| Compound | Functional | Remark | Segregation energy from its most stable site in bulk Ru (negative if bound) [eV] |
|---|---|---|---|
| N diffusion along the Σ7 (21-30)[0001] symmetric tilt grain boundary in hcp Ru | GGA-PBEsol | the same calculation in r2SCAN missed its lab check | -1.75 |